First-principles data

Task: estimate the PBE0-D3(BJ)//ωB97X-D3(BJ) result for gaseous Mo(MeCp)⁻ (septet, anion of: (methylcyclopentadienyl)molybdenum).
Answer: electronic energy of the triplet relative to the septet 0.66 eV

Task: estimate the PBE0-D3(BJ)//ωB97X-D3(BJ) result for gaseous CoF4⁺ (septet, cation of: cobalt tetrafluoride) (remark: the triplet is spin-contaminated, so the true gap may differ much; a ground state's spin is unsure).
Answer: electronic energy of the triplet relative to the septet 0.34 eV